Formula & System & Functional & Remark & Shortest edge of the pseudocubic cell [Å] & Middle edge of the pseudocubic cell [Å] & Longest edge of the pseudocubic cell [Å] \\
\hline
Pca2₁ Hf0.5Zr0.5O2 with 6.25% Y on cation sites, compensated by vacancies on 1.56% of O sites & film constrained in plane to the (111) net of the polar phase, biaxially strained by +1%, own lowest-energy orientation, alloy modeled by one Hf15Zr15Y2O63 SQS & r2SCAN+rVV10 & not checked against measurements & 5.077 & 5.112 & 5.279 \\
antipolar orthorhombic (Pbca) ZrO2 with Y on 6.25% of the cation sites, Ge on 3.12% of the cation sites and compensating vacancies on 1.56% of the O sites & stress-free, one quasi-random Zr29Y2GeO63 cell & PBEsol & not checked against measurements & 5.044 & 5.071 & 5.252 \\
monoclinic (P21/c) Hf0.5Zr0.5O2 with Mg on 3.12% of the cation sites and compensating vacancies on 1.56% of the O sites & clamped to the polar phase's (001) plane at -3% biaxial strain, in its own lowest orientation, one quasi-random Zr16Hf15MgO63 cell & r2SCAN & not checked against measurements & 4.898 & 5.100 & 5.427 \\
monoclinic (P21/c) HfO2 with Y on 6.25% and Ti on 3.12% of cation sites and compensating vacancies on 1.56% of O sites & fully relaxed Hf29Y2TiO63 supercell, one special quasi-random structure & HSE06 & not checked against measurements & 5.152 & 5.182 & 5.306 \\
monoclinic (P21/c) ZrO2 with Mg on 6.25% of the cation sites and compensating vacancies on 3.12% of the O sites & clamped to the polar phase's (001) plane at -2% biaxial strain, in its own lowest orientation, one quasi-random Zr30Mg2O62 cell & r2SCAN+rVV10 & not checked against measurements & 4.966 & 5.134 & 5.383 \\
6.25 cat.% Al-doped tetragonal ZrO2 (P42/nmc) with 1.56% compensating plus 1.56% uncompensated vacancies on the O sites & fully relaxed Zr30Al2O62 supercell, one special quasi-random structure & LDA & not checked against measurements & 5.009 & 5.010 & 5.090 \\
polar orthorhombic (Pca21) ZrO2 with Sc on 6.25% of the cation sites and compensating vacancies on 1.56% of the O sites & clamped to the polar phase's (001) plane at -3% biaxial strain, in its own lowest orientation, one quasi-random Zr30Sc2O63 cell & r2SCAN+rVV10 & not checked against measurements & 4.908 & 5.102 & 5.323 \\
P42/nmc tetragonal Hf0.5Zr0.5O2, Er on 6.25% of cation sites, compensating O vacancies on 1.56% of O sites & film constrained in plane to the (001) net of the polar phase, biaxially strained by -2%, own lowest-energy orientation, alloy modeled by one Hf15Zr15Er2O63 SQS & r2SCAN+rVV10 & not checked against measurements & 4.953 & 5.125 & 5.155 \\
oxygen-deficient tetragonal HfO2 (P42/nmc), 4.69% of O sites vacant with no charge compensation & Hf32O61 supercell, zero stress & r2SCAN+rVV10 & not checked against measurements & 5.035 & 5.038 & 5.164 \\
antipolar orthorhombic (Pbca) ZrO2 with Ce on 12.5% of the cation sites, with the dopants filling adjacent cation planes in turn, normal to the polar phase's a axis & stress-free, Zr28Ce4O64 cell & r2SCAN & - & 5.099 & 5.143 & 5.311 \\
antipolar orthorhombic (Pbca) HfO2 with Mg on 3.12% of the cation sites and compensating vacancies on 1.56% of the O sites & clamped to the polar phase's (111) plane at -1% biaxial strain, in its own lowest orientation, one quasi-random Hf31MgO63 cell & LDA & not checked against measurements & 4.940 & 4.994 & 5.157 \\
P42/nmc tetragonal Hf0.5Zr0.5O2 containing 6.25% cerium on the metal sites & fully relaxed Hf15Zr15Ce2O64 supercell, one special quasi-random structure & HSE06 & not checked against measurements & 5.087 & 5.090 & 5.212 \\
P42/nmc tetragonal HfO2 containing 6.25% silicon on the metal sites & film constrained in plane to the (001) net of the polar phase, biaxially strained by -2%, own lowest-energy orientation, alloy modeled by one Hf30Si2O64 SQS & LDA & not checked against measurements; the tetragonal cell is distorted, and is tetragonal only on average & 4.849 & 5.103 & 5.171 \\
monoclinic (P21/c) Hf0.5Zr0.5O2 with Ce on 12.5% of the cation sites & clamped to the polar phase's (111) plane at +2% biaxial strain, in its own lowest orientation, one quasi-random Hf14Zr14Ce4O64 cell & LDA & not checked against measurements & 4.972 & 5.096 & 5.321 \\
polar orthorhombic (Pca21) ZrO2 with Y on 6.25% of the cation sites and Ta on 6.25% of the cation sites & clamped to the polar phase's (001) plane at +2% biaxial strain, in its own lowest orientation, one quasi-random Zr28Y2Ta2O64 cell & PBEsol & not checked against measurements & 4.996 & 5.160 & 5.366 \\
monoclinic (P21/c) HfO2 with Al on 6.25% of the cation sites and compensating vacancies on 1.56% of the O sites & clamped to the polar phase's (111) plane at +3% biaxial strain, in its own lowest orientation, one quasi-random Hf30Al2O63 cell & LDA & not checked against measurements & 4.906 & 5.067 & 5.243 \\
P21/c ZrO2 with 3.12% of the cations replaced by Ca, charge-balanced by O vacancies at 1.56% site concentration & film constrained in plane to the (001) net of the polar phase, biaxially strained by -2%, own lowest-energy orientation, alloy modeled by one Zr31CaO63 SQS & r2SCAN+rVV10 & not checked against measurements & 4.963 & 5.167 & 5.376 \\
tetragonal P42/nmc phase of Hf0.5Zr0.5O2 with Y (6.25% of cation sites) and Ti (3.12% of cation sites), charge-balanced by vacancies on 1.56% of the O sublattice & fully relaxed Zr15Hf14Y2TiO63 supercell, one special quasi-random structure & r2SCAN & not checked against measurements & 5.092 & 5.092 & 5.184 \\
P21/c HfO2 with 9.38% of the cations replaced by Mn, charge-balanced by O vacancies at 4.69% site concentration & fully relaxed Hf29Mn3O61 supercell, one special quasi-random structure & r2SCAN & not checked against measurements & 5.133 & 5.143 & 5.301 \\
P21/c ZrO2 with 18.8% of the cations replaced by Er, charge-balanced by O vacancies at 4.69% site concentration & fully relaxed Zr26Er6O61 supercell, one special quasi-random structure & PBEsol & not checked against measurements & 5.195 & 5.222 & 5.332 \\
antipolar orthorhombic (Pbca) ZrO2 with La on 12.5% of the cation sites and compensating vacancies on 3.12% of the O sites, with the dopants filling adjacent cation planes in turn, normal to the polar phase's c axis & stress-free, Zr28La4O62 cell & LDA & not checked against measurements; the antipolar phase is strongly distorted & 5.073 & 5.140 & 5.195 \\
monoclinic (P21/c) Hf0.5Zr0.5O2 with Y on 6.25% and Ga on 6.25% of cation sites and compensating vacancies on 3.12% of O sites & fully relaxed Hf14Zr14Y2Ga2O62 supercell, one special quasi-random structure & LDA & not checked against measurements & 5.091 & 5.133 & 5.247 \\
gadolinium-doped ZrO2, antipolar orthorhombic phase (Pbca), 6.25% of cation sites doped, 1.56% of oxygen sites vacant as compensation & film constrained in plane to the (001) net of the polar phase, biaxially strained by +2%, own lowest-energy orientation, alloy modeled by one Zr30Gd2O63 SQS & r2SCAN+rVV10 & not checked against measurements & 4.976 & 5.190 & 5.382 \\
Mo:Hf0.5Zr0.5O2, tetragonal P42/nmc, 12.5% cation-site substitution with 6.25% cation-site vacancies as charge compensation & fully relaxed Zr14Hf12Mo4O64 supercell, one special quasi-random structure & LDA & not checked against measurements; the tetragonal cell is distorted, and is tetragonal only on average & 5.020 & 5.025 & 5.172 \\
antipolar orthorhombic Pbca ZrO2 with a germanium cation fraction of 6.25% & film constrained in plane to the (001) net of the polar phase, biaxially strained by +2%, own lowest-energy orientation, alloy modeled by one Zr30Ge2O64 SQS & r2SCAN+rVV10 & not checked against measurements & 4.927 & 5.143 & 5.402 \\
P21/c monoclinic phase of Hf0.5Zr0.5O2 with Ce dopants occupying 9.38% of cation sites & fully relaxed Zr15Hf14Ce3O64 supercell, one special quasi-random structure & LDA & - & 5.116 & 5.190 & 5.266 \\
monoclinic (P21/c) ZrO2 with Sr on 3.12% of the cation sites and Ta on 6.25% of the cation sites & stress-free, one quasi-random Zr29Ta2SrO64 cell & r2SCAN+rVV10 & not checked against measurements & 5.131 & 5.238 & 5.284 \\
tetragonal (P42/nmc) ZrO2 with Y on 6.25% of the cation sites and compensating vacancies on 1.56% of the O sites, with the dopants filling adjacent cation planes in turn, normal to the polar phase's c axis & stress-free, Zr30Y2O63 cell & HSE06 & not checked against measurements & 5.090 & 5.094 & 5.184 \\
tetragonal (P42/nmc) Hf0.5Zr0.5O2 with Sc on 3.12% of the cation sites and P on 3.12% of the cation sites & stress-free, one quasi-random Hf15Zr15ScPO64 cell & PBEsol & not checked against measurements & 5.055 & 5.056 & 5.160 \\
monoclinic (P21/c) Hf0.5Zr0.5O2 with Ge on 3.12% of the cation sites and uncompensated vacancies on 1.56% of the O sites & stress-free, one quasi-random Zr16Hf15GeO63 cell & LDA & not checked against measurements & 5.064 & 5.168 & 5.233 \\
tetragonal (P42/nmc) ZrO2 with Lu on 6.25% of the cation sites and Ta on 6.25% of the cation sites & stress-free, one quasi-random Zr28Lu2Ta2O64 cell & LDA & not checked against measurements & 5.030 & 5.047 & 5.104 \\
monoclinic (P21/c) HfO2 with Al on 12.5% and Ge on 6.25% of cation sites and compensating vacancies on 3.12% of O sites & fully relaxed Hf26Al4Ge2O62 supercell, one special quasi-random structure & LDA & not checked against measurements & 5.018 & 5.056 & 5.201 \\